Computed values

transition-state theory on rev-vdW-DF2//r²SCAN+rVV10 gives the reaction O-H* + SiHCl3 → O-SiHCl2* + HCl on amorphous Al2O3 with 7.2 OH per nm² (1.11 nm² cell, gas at 10 Pa) (remark: this method missed its lab check on sticking probabilities; a lower path may exist; an adduct forms first, over the path's highest saddle; includes a surface proton's move; one patch of a glass that a learned potential made; other bonds change too; the slab has a lower form) a log10 of the net rate per site in s⁻¹ at 150 °C, ignoring competing reactions of 2.4, a log10 of the net rate per site in s⁻¹ at 250 °C, ignoring competing reactions of 1.9, a log10 of the net rate per site in s⁻¹ at 350 °C, ignoring competing reactions of 1.6 and a log10 of the net rate per site in s⁻¹ at 450 °C, ignoring competing reactions of 1.4. transition-state theory on optB88-vdW//r²SCAN+rVV10 gives the reaction HfCl4 → HfCl4* (between the inhibitors) at a full inhibitor layer of trimethoxy(propyl)silane (bound by Si(nPr)(OMe)3 + H* → SiC5H13O2* + CH4O; 2.0 per nm²) on amorphous TiO$_{2}$ with 4.1 OH/nm² (at a gas pressure of 10 Pa, in a 1.46 nm² simulation cell) (remark: not checked against measurements; from a constrained structure, not a true saddle; one patch of a glass that a learned potential made; the product can fall back, so it assumes a further step that takes 1 s; the top may be a constrained point on the way into the layer; with estimated vibrations) a log10 of the net rate per site in s⁻¹ at 250 °C, ignoring competing reactions of 3.6 and a log10 of the net rate per site in s⁻¹ at 350 °C, ignoring competing reactions of 1.4. transition-state theory on optB88-vdW//r²SCAN+rVV10 gives MoCl5 adsorbed on a full inhibitor layer of butanethiol (bound by BuSH → C4H9S* + ½ H2; 5.6 per nm²), less one molecule per cell, on clean Cu(110) (at a gas pressure of 10 Pa, in a 1.08 nm² simulation cell) (remark: not checked against measurements; it binds more strongly between the inhibitors; the adsorbed precursor is ionized, so this holds only at about one per cell; with estimated vibrations) a lg θ$_{eq}$ for molecular adsorption at 400 °C, with no reactions considered of -3.2. transition-state theory on rev-vdW-DF2//r²SCAN+rVV10 predicts that the reaction C8H11O3Si* + H* → C8H12O3Si at a full inhibitor layer of trimethoxy(phenyl)silane (bound by SiPh(OMe)3 + H* → SiC8H11O2* + CH4O; 2.5 per nm²) on amorphous HfO$_{2}$ with 6.7 OH/nm² (1.19 nm² supercell) (remark: r2SCAN+rVV10 missed its lab check on layers' densities and losses; an unconfirmed saddle; one patch of a glass that a learned potential made; the loss may only thin the layer; with estimated vibrations) has a log10 of the net rate per site in s⁻¹ at 150 °C, ignoring competing reactions of 0.1, a log10 of the net rate per site in s⁻¹ at 250 °C, ignoring competing reactions of 2.7, a log10 of the net rate per site in s⁻¹ at 350 °C, ignoring competing reactions of 4.4 and a log10 of the net rate per site in s⁻¹ at 450 °C, ignoring competing reactions of 5.6. transition-state theory on r²SCAN+rVV10 predicts that the reaction MoF6 → MoF5* + F* on OH-terminated wurtzite ZnO(0001) with a bridging hydroxyl density of 5.6 nm⁻² (at a gas pressure of 10 Pa, in a 1.08 nm² simulation cell) (remark: this method missed its lab check on sticking probabilities; includes a rearrangement of the surface; other bonds change too; the polar slab has an unscreened field; the product can fall back, so it assumes a further step that takes 1 s) has a log10 of the net rate per site in s⁻¹ at 150 °C, ignoring competing reactions of 3.3, a log10 of the net rate per site in s⁻¹ at 250 °C, ignoring competing reactions of 2.8, a log10 of the net rate per site in s⁻¹ at 350 °C, ignoring competing reactions of 2.5 and a log10 of the net rate per site in s⁻¹ at 450 °C, ignoring competing reactions of 2.3. r²SCAN+rVV10 predicts that the reaction AlCl3 → AlCl2* + Cl* at a full inhibitor layer of butanethiol (bound by BuSH → C4H9S* + ½ H2; 6.1 per nm²) on clean W(110) (1.48 nm² supercell) (remark: the inhibitors move aside, over an unknown barrier) has an atoms-in-molecules (AIM) charge of the reacting W atom at the transition state of -0.04 e, an atoms-in-molecules (AIM) charge of the reacting Al atom at the transition state of 1.85 e and an atoms-in-molecules (AIM) charge of the reacting Cl atom at the transition state of -0.72 e. r²SCAN+rVV10 predicts that the reaction C5H9O* + H2 → C5H10O + H* at a full inhibitor layer of pivalic acid (bound by tBuCOOH → C5H9O* + O* + ½ H2; 2.6 per nm²) on clean Mo(110) (1.54 nm² supercell) has an atoms-in-molecules (AIM) charge of the reacting C atom at the transition state of 0.00 e and an atoms-in-molecules (AIM) charge of the reacting O atom at the transition state of -1.16 e. r²SCAN+rVV10 gives H2 adsorbed on wurtzite CoO(0001) with 5.7 bridging OH per nm² (a model of cobalt's native oxide), carrying the product of RuCp2 → C10H9Ru* + H* (by C-H scission, and then H2O leaves to the gas, taking the surface's OH with it) (1.40 nm² cell) (remark: not checked against measurements; the precursor's own reaction is doubtful) an adsorption energy for molecular (undissociated) adsorption, negative if favorable of -0.12 eV. transition-state theory on r²SCAN+rVV10 predicts that tetrakis(dimethylamido)hafnium adsorbed on a full inhibitor layer of pentanenitrile (bound by BuCN → C5H8N* + ½ H2; 2.5 per nm²), less one molecule per cell, on clean Ru(0001) (1.57 nm² supercell) (remark: not checked against measurements; with estimated vibrations) has an Arrhenius desorption activation energy of the intact molecule at 250 °C of 2.15 eV, a log10 of the frequency factor for molecular desorption in s⁻¹ at 250 °C of 23.6, a log10 of the molecular desorption rate constant in s⁻¹ at 150 °C of -2.0, a log10 of the molecular desorption rate constant in s⁻¹ at 250 °C of 2.9 and a log10 of the molecular desorption rate constant in s⁻¹ at 350 °C of 6.2. transition-state theory on r²SCAN+rVV10 predicts that trimethylgallium adsorbed on a full inhibitor layer of (dimethylamino)trimethylsilane (bound by SiMe3(NMe2) + H* → SiC3H9* + C2H7N; 2.8 per nm²), less one molecule per cell, on amorphous SiO2 with 4.1 OH per nm² (1.45 nm² cell, gas at 10 Pa) (remark: not checked against measurements; one patch of a glass that a learned potential made; the slab has a lower form; with estimated vibrations) has a lg θ$_{eq}$ for molecular adsorption at 250 °C, with no reactions considered of -8.8. transition-state theory on optB88-vdW//r²SCAN+rVV10 predicts that (cyclopentadienyl)tris(dimethylamido)hafnium adsorbed on β-Si$_{3}$N$_{4}$(0001) terminated with 6.0 Cl/nm² and 6.0 NH/nm² (1.50 nm² supercell) (remark: not checked against measurements) has a log10 of the molecular desorption rate constant in s⁻¹ at 150 °C of 10.6 and a log10 of the molecular desorption rate constant in s⁻¹ at 250 °C of 12.2. r²SCAN+rVV10 gives bis(acetylacetonato)dicarbonylruthenium adsorbed on TiN(111) + 1 ML O (next-layer N sites) + 1/3 ML H (on O) (1.62 nm² supercell) a shortest O–H distance between the molecule and the surface (O in the molecule, H in the surface) of 1.90 angstrom, a maximum fractional increase in the molecule's Ru-O bond length upon adsorption of 3 % and a Q$_{Bader}$(adsorbate) of 0.06 e. transition-state theory on rev-vdW-DF2//r²SCAN+rVV10 gives the reaction MoO2(acac)* + H2 → MoHO2* + Hacac on hydroxylated monoclinic ZrO2(-111), with 4.5 bridging OH per nm², carrying the product of O-H* + MoO2(acac)2 → O-MoO2(acac)* + Hacac (at a gas pressure of 10 Pa, in a 1.33 nm² simulation cell) (remark: not checked against measurements) a log10 of the net rate per site in s⁻¹ at 150 °C, ignoring competing reactions of -13.4, a log10 of the net rate per site in s⁻¹ at 250 °C, ignoring competing reactions of -10.3, a log10 of the net rate per site in s⁻¹ at 350 °C, ignoring competing reactions of -8.2 and a log10 of the net rate per site in s⁻¹ at 450 °C, ignoring competing reactions of -6.7. r²SCAN+rVV10 gives the reaction Ru(dmbd)(CO)3 → Ru(dmbd)(CO)2* + CO (Ru(dmbd)(CO)3 = tricarbonyl(2,3-dimethylbutadiene)ruthenium) on Si(100)-(2×1) surface with one OH and one H per dimer and all OH groups aligned on one side of the row (1.18 nm² supercell) a Ru-O distance of the bond formed in the reaction, in the product geometry of 2.25 angstrom. RPBE//r²SCAN+rVV10 gives the reaction C4H9S* → C4H9* + S* at a full inhibitor layer of butanethiol (bound by BuSH → C4H9S* + H*; 4.4 per nm²) on unpassivated (010)-oriented NiSi (Pnma axes, with b the smallest lattice constant) (1.13 nm² supercell) (remark: r2SCAN+rVV10 missed its lab check on layers' densities and losses; a lower path may exist; the slab has a lower form) a reaction barrier of 0.58 eV. transition-state theory on HSE06-D3(BJ)//r²SCAN+rVV10 predicts that the reaction MoOCl3* + H2 → MoHCl3(OH)* on amorphous MoO3 with 4.1 OH per nm² (a model of molybdenum's native oxide), carrying the product of MoOCl4 → MoOCl3* + Cl* (at a gas pressure of 10 Pa, in a 1.46 nm² simulation cell) (remark: not checked against measurements; one patch of a glass that a learned potential made; the precursor's own reaction is doubtful; the product can fall back, so it assumes a further step that takes 1 s; with estimated vibrations) has a log10 of the net rate per site in s⁻¹ at 150 °C, ignoring competing reactions of -25.0, a log10 of the net rate per site in s⁻¹ at 250 °C, ignoring competing reactions of -22.0, a log10 of the net rate per site in s⁻¹ at 350 °C, ignoring competing reactions of -20.4 and a log10 of the net rate per site in s⁻¹ at 450 °C, ignoring competing reactions of -19.2.